Computed values

substitutional tungsten (W_Ga) with additional hydrogen near the a-Al2O3/a-InGaZnO4 heterointerface, 2.6 Å deep in a-InGaZnO4, measured from interface 2 | r2SCAN (remark: one site in one model; includes a wider rearrangement of the stack; an unsure charge correction; its depth differs with its charge; not checked against measurements) | H binding energy with EF at the valence band edge of a-InGaZnO4 (free-atom reference, positive = bound): 4.83 eV | Eb(H) at EF = midgap of a-InGaZnO4 (vs. free H atom, Eb > 0 means bound): 4.08 eV | H binding energy with EF at the conduction band edge of a-InGaZnO4 (free-atom reference, positive = bound): 3.32 eV
N vacancy plus H close to the interface between Si3N4 and a polar face of GaN, 5.1 Å from the Ga-face GaN (0001) interface (interface 1) into the amorphous Si3N4 | HSE06 (remark: one site in one model; includes a wider rearrangement of the stack; the carrier is trapped on other atoms nearby; the passivant doesn't stay bonded at the defect; its rebonding leaves an atom further out short of a bond; its depth differs with its charge; not checked against measurements) | energy gain on capture of a free H atom (positive if bound) without change of the charge state +2: 4.75 eV
near-interface H-decorated B_C defect in the polar-face SiO2/4H-SiC stack, in the 4H-SiC, 3.8 Å away from interface 1 with SiO2, Si face (0001) | HSE06 (remark: one site in one model; not checked against measurements) | energy gain on capture of a free H atom (positive if bound) without change of the charge state 0: 2.72 eV | energy gain on capture of a free H atom (positive if bound) without change of the charge state -1: -0.07 eV | energy gained on binding a free H atom with the Fermi level at the top of the 4H-SiC valence band: 2.72 eV | Eb vs. free H atom (EF = Ev + Eg/2 in 4H-SiC, > 0 if bound): 1.78 eV